Computed values

Q: What does r²SCAN+rVV10 give for the (0001) surface of SrBi2Te4 (R-3m) (ending in Te over Bi)?
A: The out-of-plane displacement of outer tellurium atoms (positive away from the slab centre) is 0.00 angstrom.

Q: What does r2SCAN give for the (001) facet of strontium lanthanum chromium oxide (SrLa3Cr4O12) (Cm) (SrLaO2 termination above O and, on the other side, O termination above Cr2O2, O and La2O2)?
A: The averaged surface energy E_surf is 1.41 J/m^2 and the average isotropic surface stress (positive = tensile) is 1.9 N/m.

Q: What does r²SCAN with HSE06 band edges give for the point defect C_{O} in Ag2W2O7 (silver pyrotungstate) (P-1) (2i, frac. coords. 0.3 0.9 0.8, atomic μ fixed by the host's decomposition phases) (remark: further charges may be stable)?
A: The defect formation energy with EF halfway between the VBM and CBM is 9.18 eV.

Q: What does r2SCAN give for the (10-10) facet of thallium vanadium oxide (Tl3V5O14) (P31m) (O termination above Tl)?
A: The surface energy γ is 0.43 J/m^2.

Task: estimate the r²SCAN with HSE06 band edges result for the point defect Al_{Be} in cadmium beryllium sulfide (Cd4BeS5) (I-4) (under the most favorable growth conditions for the defect).
Answer: defect formation energy with EF halfway between the VBM and CBM -0.90 eV

Task: estimate the r2SCAN result for the point defect V_{Yb}⁰ in Yb-Hg-Sn compound YbHgSn (P6_3mc) (under ytterbium-rich conditions).
Answer: E_f 1.66 eV

Task: estimate the HSE06 result for the point defect V_{Bi} in BiO2 (bismuth tetroxide) (C2/c).
Answer: trap level Et − Ev (3+/2+) 1.06 eV and trap depth Ec − Et (3+/2+) 1.28 eV

Q: What does r²SCAN+rVV10 with HSE06 band edges give for Se on S's site in GeAsS (Pnna) (in the growth that favours it most) (remark: further charges may be stable)?
A: The defect formation energy ΔHD,q (q = 0, EF = EV) is -0.04 eV.

Q: What does r²SCAN with HSE06 band edges give for the point defect Ag_{i} in chalcopyrite silver gallium diselenide (under the most favorable growth conditions for the defect)?
A: The defect formation energy with EF halfway between the VBM and CBM is 1.04 eV.

Task: estimate the r²SCAN+rVV10 with HSE06 band edges result for the point defect O_{Te} in calcium telluride (CaTe2) (Pa-3) (under the most favorable growth conditions for the defect).
Answer: defect formation energy with EF halfway between the VBM and CBM 1.56 eV

Q: What does HSE06 give for the point defect Mg_{Sc} in ScAsS3 (Pnma)?
A: The trap level Et − Ev (+/−) is 0.55 eV and the trap depth Ec − Et (+/−) is 1.04 eV.

Task: estimate the r2SCAN result for the (0001) surface of PdGeF6 (R-3) (ending in half a plane of Pd over 3 F).
Answer: offset of occupied surface levels above the VB edge 0.88 eV, E_CBM − ESS (lowest unoccupied surface state) 0.20 eV and direction-averaged surface stress (tensile positive) -0.5 N/m